Simulation summary

compound  space group  system  functional  remark  result
the second transition state in the aqueous cleavage of the Si-Ge bond of Si(GeH3)(OH)2-GeH3 (a cluster model of SiGe) by HF  -  2 further explicit waters, etchant at 1 mol/L, associative path; at this point: Si-Ge breaks  ωB97M-V/SMD//B3LYP-D4  -  bond order (Wiberg) of the Si–Ge linkage to the departing fragment 0.20; partial charge on the central Si from IAO population analysis 1.52 e; IAO charge on the leaving Ge -0.37 e
wurtzite AlN  -  (Zr(Al)–Hf(Al)) defect complex, charge -1, spin 1/2, about Cs symmetry, nucleus: Al with 4 N at 1.88 to 1.90 Å, 5.41 Å from the atom with the most spin, mean of 2 alike  PBEsol on HSE06 geometries  -  ²⁷Al C_Q 1.70 MHz; net spin within the atom's Voronoi cell 0.002 electrons
SiC  P6_3mc  carbon interstitial at the 90-degree Si-core basal-plane Shockley partial, 4H polytype, Burgers vector 1/3⟨1-100⟩, line along ⟨11-20⟩, glide plane (0001), core structure: glide set, with the single-period reconstruction, one defect per 12.3 Å of line  r²SCAN  this method missed its lab check in Si; may include the metastable core's own relaxation  binding energy to the dislocation in charge state 0 (positive = attractive) 3.85 eV; binding energy to the dislocation in charge state +1 (positive = attractive) 3.79 eV; binding energy to the dislocation in charge state -1 (positive = attractive) 4.52 eV; binding energy to the dislocation in charge state -2 (positive = attractive) 4.79 eV
the reaction Ir(acac)3* → Ir(acac)2* + acac* on Ir(111) precovered with 23.0 B per nm²  -  1.61 nm² cell, acac: acetylacetonate  harmonic transition-state theory on optB88-vdW//rev-vdW-DF2  the same calculation in rev-vdW-DF2 missed its lab check on clean surfaces' barriers; the layer has a lower arrangement that the search missed; the search may have missed a lower arrangement of the layer; the path may rise further; only an estimate, as no saddle converged; may be too fast, as any rise to the separated fragments isn't counted  log10 of the forward rate constant in s⁻¹ at 200 °C -3.4; log10 of the forward rate constant in s⁻¹ at 300 °C -0.6; log10 of the forward rate constant in s⁻¹ at 400 °C 1.3; common logarithm of the reaction probability per molecule striking the surface from the gas at 300 °C -2.4